Calculated properties

RPBE on r2SCAN geometries run on HfC [Fm-3m, #225], Ta impurity, rich limits set by the pure elements or spontaneous vacancies, ignoring other compounds (remark: the same calculation in r2SCAN missed its lab check) finished: Q (V_Hf mechanism, equilibrium, Hf-rich, from the most stable site) = 13.26 eV, C-rich equilibrium activation enthalpy of diffusion via V_Hf, with its most stable site as the zero of energy = 12.14 eV